In4La9C (space group I4/m, No. 87) by r²SCAN -> energy of formation -0.5 eV per atom
Hf3Pt12Cu (space group P4/mmm) by r²SCAN -> energy of formation -0.9 eV per atom
C14H26CuO20S2 (space group P-1, No. 2) by r2SCAN+rVV10 -> energy of formation -0.8 eV per atom
Ga3Ag2Y2 (space group Cmcm, No. 63) by r²SCAN -> energy of formation -0.5 eV per atom
ZrNiPr2O6 (space group P2_1/c, No. 14) by r2SCAN+U -> energy of formation -3.2 eV per atom
Li2Mg2MnFe(PO4)4 (space group P1) by r2SCAN+U -> energy of formation -2.6 eV per atom
In8Ni4Mg (space group I4/mmm, No. 139) by r²SCAN -> energy of formation -0.1 eV per atom
CdAcPO (space group P4/nmm, No. 129) by r²SCAN -> energy of formation -2.0 eV per atom
AlMnCr (space group P3m1, No. 156) by r²SCAN -> energy of formation -0.2 eV per atom
VNbF6 (space group Fm-3m, No. 225) by r2SCAN+U -> energy of formation -3.2 eV per atom
CoLaSiN (space group P4/nmm, No. 129) by r²SCAN -> energy of formation -1.1 eV per atom
IBr2 (space group P-1, No. 2) by r2SCAN+rVV10 -> energy of formation 0.0 eV per atom
BiSn3Pd4Ba2 (space group P-4m2, No. 115) by r²SCAN -> energy of formation -0.7 eV per atom
Rb8CmO6 (space group P-1, No. 2) by r2SCAN+rVV10 -> energy of formation -1.5 eV per atom
CrCo2NaF8 (space group Cmmm, No. 65) by r2SCAN+U -> energy of formation -2.7 eV per atom
In2Ag3Sr (space group P6_3/mmc, No. 194) by r²SCAN -> energy of formation -0.2 eV per atom